Simulation summary

## trigonal ordered Sr0.5Ca0.5ZnSi (11-20) surface (space group P-3m1), film thickness 10.5 Å
HISS results
valence band maximum below the vacuum level: 3.76 eV

## monoclinic NaGaAs (001) surface (space group C2/m), film thickness 7.1 Å
DFT-HSE06 results
valence band maximum below the vacuum level: 3.32 eV

## Sr2In2O5, (100) film, about 14 Å thick (on the ordered crystal's own axes), with Ca for the outermost Sr
DFT-HSE06 results
valence band maximum below the vacuum level: 5.16 eV

## CdSn2O2Br2, sheet
DFT-r2SCAN results
valence band maximum below the vacuum level: 6.14 eV

## ScAgP2Se6 (space group P-31c), sheet, 3 layers
r2SCAN+D3(BJ)-ATM results
valence band maximum below the vacuum level: 5.89 eV

## Cs3GaF6 (space group R-3), (11-20) surface, 13.4 Å film
HISS+SOC results
valence band maximum below the vacuum level: 9.07 eV

## LiCaBi (space group Pnma), (100) surface, 3.8 Å film
DFT-PBEsol results
valence band maximum below the vacuum level: 3.04 eV

## trigonal Y3ScC2Se2 (11-20) surface (space group P3m1), film thickness 9.1 Å
HISS results
valence band maximum below the vacuum level: 4.30 eV

## Sr2ZnO2I2 (space group I4/mmm), sheet, 3 layers
r2SCAN+D3(BJ) results
valence band maximum below the vacuum level: 5.43 eV

## rhombohedral NaLuSe2 (11-20) surface (space group R-3m), film thickness 10.0 Å
DFT-HSE06 results
valence band maximum below the vacuum level: 5.24 eV

## trigonal ordered BeHg0.5Zn0.5Te2 (11-20) surface (space group P3m1), film thickness 10.4 Å
DFT-r2SCAN results
valence band maximum below the vacuum level: 5.25 eV

## rhombohedral Na2HfI6 (space group R-3), 2D slab, 1-layer-thick film
r2SCAN+D3(BJ) results
valence band maximum below the vacuum level: 6.80 eV

## monoclinic GaAlS2Se (010) surface (space group Cm), film thickness 5.6 Å
DFT-HSE06 results
remark: doubtful: the cells may differ in a second way, such as a distortion that only some of them made, so their differences needn't come from the stated change
valence band maximum below the vacuum level: 7.02 eV

## monoclinic RhSbO4 (010) surface (space group P21/c), film thickness 6.9 Å
BLYP results
valence band maximum below the vacuum level: 5.80 eV

## stannite Cu2HgGeTe4 (100) surface, film thickness 9.2 Å
HSEsol+SOC results
valence band maximum below the vacuum level: 5.12 eV

## monoclinic NaSO2Br (010) surface (space group P21/m), film thickness 5.5 Å
DFT (LDA) results
valence band maximum below the vacuum level: 6.59 eV

## ordered Ga0.5Al0.5N, (010) surface slab, ~8 Å thick
DFT-HSE06 results
valence band maximum below the vacuum level: 5.28 eV

## Sn3S4Se2, sheet
DFT-HSE06 results
valence band maximum below the vacuum level: 6.76 eV

## trigonal ordered Ga0.5Al0.5P0.75As0.25 (11-20) surface (space group P3m1), film thickness 9.7 Å
DFT-HSE06 results
valence band maximum below the vacuum level: 5.97 eV

## triclinic RbCdGeAs2 (010) surface (space group P-1), film thickness 15.6 Å
DFT-HSE06 results
valence band maximum below the vacuum level: 4.01 eV

## orthorhombic Sr2MgBi2 (110) surface (space group Cmc21), film thickness 14.1 Å
HISS results
valence band maximum below the vacuum level: 3.34 eV

## monoclinic BaAuBiSe3 (010) surface (space group P21/m), film thickness 4.2 Å
DFT-HSE06 results
remark: doubtful: the cells may differ in a second way, such as a distortion that only some of them made, so their differences needn't come from the stated change
valence band maximum below the vacuum level: 5.15 eV

## tetragonal Sr2SbBr (101) surface (space group I41/amd), film thickness 17.5 Å
DFT-r2SCAN results
valence band maximum below the vacuum level: 3.03 eV

## tetragonal YBiV2O8 (100) surface (space group I-4m2), film thickness 10.8 Å
DFT-HSE06 results
valence band maximum below the vacuum level: 8.05 eV

## RhTeBr, 2D slab
DFT-HSE06 results
valence band maximum below the vacuum level: 6.42 eV

## B3P2As (space group P3m1), (11-20) surface, 6.5 Å film
WC results
valence band maximum below the vacuum level: 5.46 eV

## orthorhombic BiInO3 (001) surface (space group Pnma), film thickness 8.4 Å
DFT-PBEsol results
valence band maximum below the vacuum level: 5.34 eV

## Ba2OHI (space group C2/m), (100) surface, 18.2 Å film
r2SCAN+D3(BJ)-ATM results
valence band maximum below the vacuum level: 4.69 eV

## rhombohedral Ga5N2PAs2 (11-20) surface (space group R3m), film thickness 5.5 Å
WC results
remark: doubtful: the cell's symmetry or starting geometry may have kept it from a lower structure
valence band maximum below the vacuum level: 5.00 eV

## GaSF, Cd substitutional on Ga in a sheet, on 1 of 12 sublattice sites
DFT-HSE06 results
valence band maximum below the vacuum level: 9.04 eV

## tetragonal La2PdO2 (100) surface (space group I4/mmm), film thickness 7.9 Å
r2SCAN+D3(BJ)-ATM results
valence band maximum below the vacuum level: 2.78 eV

## monoclinic Bi2STeI2 (space group Pm), 2D slab, 3 layers thick
rVV10 results
remark: doubtful
valence band maximum below the vacuum level: 6.28 eV